formula	symmetry	system	method	result
CoRuB	Fmmm	at the lattice parameters of FeCoB	GGA-PBE	mean NN distance 2.137 angstrom; mean distance between the ruthenium site and the 15 closest atoms 2.483 angstrom
Co2GeWO7	Cm	on the lattice of Co2SnWO7	GGA-PBEsol	mean NN distance 1.825 angstrom; mean distance between the germanium site and the 5 closest atoms 1.980 angstrom
VSrSb₂	I4/mmm	at the lattice parameters of SrVBi₂	GGA-PBEsol	mean NN distance 3.038 angstrom; average Sb-site bond length (first coordination sphere) 3.136 angstrom
ordered ZrS₁.₅Se₀.₅	-	2D slab	GGA-PBEsol	mean NN distance 2.564 angstrom; separation of the outermost nuclei along the surface normal 3.067 angstrom; a-axis length 3.662 angstrom; lattice parameter b 6.332 angstrom; mean distance between the zirconium site and the 6 closest atoms 2.581 angstrom